initially bare bixbyite In₂O₃(111) surface at an adsorbed HF coverage of 1.7 nm⁻², 1.78 nm² slab cell | r2SCAN+rVV10 (remark: from a provisional projection) | mean ICOHP in the starting surface of the oxygen–indium back bonds that remain intact, surface O subsequently bonded to 1 added H -4.13 eV | mean ICOHP of the intact O–In back bonds after modification, for surface O bonded to 1 added H -2.49 eV